crystal; space group; method; calculated VBM–CBM gap [eV]
CsIrTeO6; Imma; hybrid DFT (HSE06); 1.3
Sr₂MnAlTe₅; #36; r2SCAN+rVV10; 0.0